When an O atom (bonded to 1 Ga and 3 Zn; 3.09 Å from the defect) at an O vacancy (charge 0; the missing O was bonded to 4 Zn; nearest metals Zn at 1.6 Å, Zn at 1.9 Å, Zn at 1.9 Å, Zn at 3.0 Å and In at 3.6 Å) in amorphous multicomponent oxide with In, Ga and Zn cations in a mole ratio of 1:1:4 is calculated with HSE06 on r2SCAN geometries (remark: such values missed their lab check; a learned potential made the glass), the ¹⁷O QCC (C_Q) is 1.23 MHz.